When a neutral O interstitial in Ti5Ta2Pd (space group Fmm2) (32-atom cell, from the pure elements) is calculated with HSE06 (remark: doubtful: it includes the strain energy of another functional's geometry), the energy of formation is -5.33 eV.

When a bromine substitutional on sulfur (site 1 of 3) in Ga₂In₂S₃Te (space group P3m1) (1 of 12 replaced) is calculated with HSE06+D3(BJ) (remark: doubtful: it includes the strain energy of another functional's geometry), the substitution energy is 1.13 eV.

We ran HSE06 on a bismuth substitutional on manganese in Mn₂LaSiN (space group Cmcm) (1 of 12 replaced) (remark: not the ground state; doubtful: it includes the strain energy of another functional's geometry) and found that its substitution energy is 2.88 eV.

When TaLaN₂O (space group P2₁/m) is calculated with MACE-MPA-0 (machine-learned potential) (remark: without LO-TO splitting), the ω_max(Γ) is 768 cm-1.

When the (1 1 0) surface of SnCdPb₂Te₄ (space group P4mm) (15.8 Å thick film) is calculated with r²SCAN, the ⟨dNN⟩ is 3.032 Å, the separation of the film's two opposite outermost atomic planes is 13.06 Å and the minimum nearest-neighbour distance is 2.893 Å.

We ran vdW-DF2 on Sc4TaP3N2 (space group Imm2) (remark: doubtful: the cell and its end members may not have kept one structure) and found that its energy of mixing ΔE_mix (reference states: Sc₄TaN₅ and Sc₄TaP₅, both in space group Immm) is 238.8 meV per atom.

We ran rVV10 on ZrSn2S5Se (space group Cm) and found that its computed largest spacing between adjacent energy levels near the Fermi level is 0.223 eV and its computed highest occupied to lowest unoccupied eigenvalue gap is 0.223 eV.

We ran optPBE-vdW on Ti3AlC2 (space group P63/mmc) and found that its DOS near EF (about ±0.4 eV) is 0.332 states/eV per atom.

We ran PBEsol on Re substituting for Ti in CaTi2O4 (space group Cmcm) (1 in 12) and found that its DOS near EF (about ±0.4 eV) is 0.383 states/eV per atom.

We ran PET-MAD-S 1.6 (machine-learned potential) on a neutral platinum-on-gold antisite in Au₂Pt (space group I4/mmm) (27-site supercell, μ_Pt at the Pt-rich limit) and found that its energy of formation is 0.19 eV.

When the (100) surface of Sr2ZnPAs (space group P21/m) (7.0 Å film) is calculated with SOGGA (remark: doubtful: it includes the strain energy of another functional's geometry), the surface formation energy is 0.40 J m⁻².

We ran PBEsol on the (110) surface of RuNi2Ga3 (space group P4/mmm) (8.5 Å film) and found that its electron work function is 4.83 eV.

We ran r²SCAN on Ni₂Sr₂GeSi (space group P4mm) and found that its volume is 24.0 Å³/atom.

We ran r²SCAN on the (0 1 0) surface of Au₅Pd₄ (space group Immm) (8.5 Å thick film) and found that its surface formation energy is 1.58 J m⁻².

We ran r²SCAN on the (1 0 0) surface of Si₇C (space group I4̄2m) (12.9 Å thick film) and found that its VBM depth below vacuum is 4.85 eV.

When a (001) film of Ag4Cu (about 9 Å thick ({111} on the underlying cubic axes)) is calculated with optPBE-vdW, the electron work function is 4.73 eV.

We ran PBEsol+SOC on a (0001) thin film of Sn₃Cu₂ (approx. thickness 13 Å, Sb instead of the outermost Sn) (remark: doubtful) and found that its electron work function is 4.68 eV.

We ran AM05 on a neutral iron-on-silicon antisite in AlFeSi (space group I4mm) (relative to the pure elements, supercell of 27 atoms) (remark: doubtful: it includes the strain energy of another functional's geometry) and found that its energy of formation is 0.34 eV.

We ran r2SCAN+D3(BJ) on Na substituting for Ba (site 2 of 2) in Ba3HfSn2O9 (space group P-3m1) (1 in 9) and found that its maximum local spin moment is 0.048 Bohr magnetons.

When Pd₂Ni₂Pt₄Mg (space group Imm2) is calculated with MACE-MPA-0 (machine-learned potential), the volume is 14.6 Å³/atom.

When W₄NbS₈Se₂ (space group Cm) is calculated with r2SCAN+rVV10, the volume is 18.8 Å³/atom.

When a neutral missing zinc atom (site 3 of 3) in Zn₅CuHf₆ (space group C2/m) (relative to the pure elements, supercell of 24 atoms) is calculated with SevenNet-0 (machine-learned potential), the energy of formation is 1.65 eV.

When Sn substituting for In (next to 1 As and 3 Sb) in In2Al4AsSb5 (space group P1) (1 in 4) is calculated with SevenNet-0 (machine-learned potential), the substitution energy is 0.30 eV.

We ran r²SCAN on AuPt₉V₂ (space group P4/mmm) and found that its DOS near EF (about ±0.4 eV) is 0.887 states/eV per atom, its spin polarization ratio near the Fermi energy is 29.36 % and its maximum local spin moment is 1.372 Bohr magnetons.

When a bismuth substitutional on germanium in Ni₉Ge₂As (space group P4/mmm) (1 of 8 replaced) is calculated with r2SCAN+SOC (remark: doubtful: the average over energy may be far from the value at the Fermi level itself, and can even change the other way), the DOS near EF (about ±0.4 eV) is 0.667 states/eV per atom.

When a neutral missing palladium atom (site 4 of 4) in Bi₂Pd₉Hf (space group P4/mmm) (relative to the pure elements, supercell of 24 atoms) is calculated with r²SCAN, the energy of formation is 1.47 eV.

When a neutral Ti vacancy (next to 1 Co, 5 Pt, 5 Si and 4 Ti) in Ti4CoPt3Si4 (space group Pm) (24-atom cell) is calculated with HSE06, the DOS near EF (about ±0.4 eV) is 0.427 states/eV per atom.

We ran r²SCAN on GaCr₂C (space group R3m) and found that its computed bandgap is 0.00 eV. Measurements on GaCr2C (Cr2AlC type, P63/mmc) find a band gap of 0 eV (a metal, no gap).

When Ti4PdAu (space group P4/mmm) is calculated with PBEsol, the C33 is 160.9 GPa, the C44 is 95.53 GPa, the Voigt-Reuss-Hill Poisson ratio ν_VRH is 0.339, the polycrystalline longitudinal elastic wave velocity vl is 5.129 km/s, the transverse elastic wave velocity in the polycrystal is 2.534 km/s and the θD from elastic constants is 335.5 K.

We ran LDA on a (010) film of Pt2B (about 8 Å thick) (remark: doubtful) and found that its DOS near EF (about ±0.2 eV) is 0.325 states/eV per atom.

When the (0 1 0) surface of Zn₅Pt₆Zr (space group Cmmm) (12.0 Å thick film) is calculated with vdW-DF2, the DOS near EF (about ±0.2 eV) is 0.505 states/eV per atom.

We ran r²SCAN on Hg₂CdSe₃ (space group Cmc2₁) and found that its θD from elastic constants is 150.8 K.